Computed values

Formula  Symmetry  Functional  ΔH_mix relative to Cu3Ag3Al2 (Pmm2) and Ni3Ag3Al2 (Pmm2) [meV/atom]
CuNi2Ag3Al2  Pmm2  EAM (force field)  2.17